Computed values

Ge₂SeTe (space group Pmc2₁), 2D sheet, number of layers: 1; r2SCAN+rVV10; cleaving energy 0.44 J/m²
ScInN₂ (space group R3m), O-on-N substitution (site 2 of 8), 1/24 substitution; MACE-MPA-0 (machine-learned potential); ΔE_sub -2.86 eV
(101̄0)-oriented ZnPbF₆ surface (space group R3̄), film 7.6 angstroms in thickness; vdW-DF3-opt2; theoretical bandgap 0.68 eV
Ag3AuGa3 (space group Amm2); DFT (r2SCAN); density ρ 10.04 g/cc; ⟨d_NN⟩ 2.844 angstrom; lattice parameter a 4.026 angstrom; lattice parameter b 4.154 angstrom; unit-cell edge length c 28.87 angstrom; average bond length from Ag to its 12 closest atoms 2.903 angstrom
3R delafossite YCuO₂; DFT-PBEsol; theoretical widest gap in the density of states around E_F 2.586 eV; theoretical HOMO-LUMO gap 2.586 eV [measured: YCuO2 (phase not stated): optical gap = 3.5 eV]
(112̄0)-oriented Mn₂Fe₂Co surface (space group R3m), film 3.6 angstroms in thickness; DFT (r2SCAN) (remark: doubtful); vacuum work function 3.70 eV
TeI₄ (space group P1̄), Sb-on-Te substitution, 1/6 substitution; PET-OMat-S+D3(BJ) (machine-learned potential); ΔE_sub -0.44 eV
FePt₆Cu (space group P4/mmm), Zn-on-Cu substitution, 1/4 substitution; SOGGA (remark: doubtful: it includes the strain energy of another functional's geometry); ΔE_sub -0.88 eV